First-principles data

We ran SCAN0 on the neutral V_S defect (site 4 of 4) in monoclinic SnGeSSe (space group Pm, No. 6) (32-atom supercell) (remark: doubtful) and found that its calculated widest gap near the Fermi level is 1.372 eV and its calculated gap between filled and empty levels is 1.372 eV.

We ran HSE on rhombohedral lithium copper chloride (Li₃CuCl₄) (space group R3m, No. 160) and found that its calculated widest gap near the Fermi level is 3.681 eV and its calculated gap between filled and empty levels is 3.681 eV.

When triclinic cadmium mercury zinc selenide (CdHgZn₂Se₄) (space group P1, No. 1) is calculated with rMS-RPBEl, the calculated widest gap near the Fermi level is 0.520 eV and the calculated gap between filled and empty levels is 0.520 eV.

We ran TASK on Sb substituting for Ge (site 2 of 2) in Ge2Bi2Te5 (space group R3m) (1 in 8) and found that its calculated widest gap near the Fermi level is 0.464 eV and its calculated gap between filled and empty levels is 0.000 eV.

We ran HSEsol on the Ir_Ti defect in LiNbO3-type zinc metatitanate (substitution level 1/8) (remark: doubtful) and found that its calculated widest gap near the Fermi level is 1.539 eV. Measurements on undoped ZnTiO3 (R-3) find a band gap of 3.1 eV.

When the Ru_Fe defect in monoclinic copper iron iodide (CuFeI₄) (space group C2, No. 5) (substitution level 1/6) is calculated with DD-PBE0, the calculated widest gap near the Fermi level is 0.817 eV, the calculated gap between filled and empty levels is 0.817 eV and the largest spin moment on one atom is 3.616 μB.

We ran HSE on orthorhombic Cu₂AgPS₄ (space group Pmn2₁, No. 31) and found that its calculated widest gap near the Fermi level is 2.479 eV and its calculated gap between filled and empty levels is 2.479 eV.

When the neutral V_S defect in tetragonal BiSO (space group I4/mmm, No. 139) (30-atom supercell) is calculated with HSE, the calculated widest gap near the Fermi level is 1.350 eV and the calculated gap between filled and empty levels is 1.350 eV.